Computed values

Task: estimate the r²SCAN-L result for the Fe_{Ta} defect in Ta4N5 in I4/m, #87 (site fraction 1/16).
Answer: density of states within about 0.4 eV of the Fermi level 0.200 states/eV per atom, spin polarisation near the Fermi level -12.56 %, net spin moment of the cell 3.211 μB and largest spin moment on one atom 3.057 μB

Q: What does LDA give for the Sn_{Ta} defect in 2H-tantalum(IV) sulfide in P63/mmc, #194 (site fraction 1/8) (remark: doubtful: the cells may differ in a second way, such as a distortion that only some of them made, so their differences needn't come from the stated change)?
A: The density of states within about 0.4 eV of the Fermi level is 0.542 states/eV per atom.

Q: What does PBEsol give for La3Pt2Si4 in C2/m, #12?
A: The density of states within about 0.4 eV of the Fermi level is 0.600 states/eV per atom.

Task: estimate the PBEsol result for the neutral V_{Zr} defect (site 2 of 2) in Zr6GaAl in P-6m2, #187 (24 atoms/cell).
Answer: density of states within about 0.4 eV of the Fermi level 0.952 states/eV per atom